crystal; functional; result
the reaction COOH* → CO2* + H* on Ru(10-11); rev-vdW-DF2; "breaking O-H bond distance at the TS 1.40 Å; imaginary frequency of the transition state (magnitude, rigid slab) 1248 cm⁻¹; transition-state net Bader charge of the adsorbate -0.69 e; ZPE correction to E_a,fwd -0.20 eV"
COH* → CO* + H* on the Si-terminated NiSi2(111) surface; rev-vdW-DF2; "breaking O-H bond distance at the TS 1.28 Å; imaginary frequency of the transition state (magnitude, rigid slab) 1464 cm⁻¹; transition-state net Bader charge of the adsorbate -1.26 e; ZPE correction to E_a,fwd -0.18 eV"
the reaction H2O* + O* → 2 OH* on Ru/Si-terminated CsCl-type RuSi(110); rev-vdW-DF2; "breaking O-H bond distance at the TS 1.18 Å; forming H-O bond distance at the TS 1.29 Å; imaginary frequency of the transition state (magnitude, rigid slab) 727 cm⁻¹; transition-state net Bader charge of the adsorbate -1.48 e; ZPE correction to E_a,fwd -0.09 eV"
surface reaction N(CH3)2(ads) + HCOOH(ads) → HN(CH3)2(ads) + HCOO(ads) on Mo(321); rev-vdW-DF2; "breaking O-H bond distance at the TS 1.18 Å; forming N-H bond distance at the TS 1.45 Å; imaginary frequency of the transition state (magnitude, rigid slab) 979 cm⁻¹; transition-state net Bader charge of the adsorbate -1.55 e; ZPE correction to E_a,fwd -0.15 eV"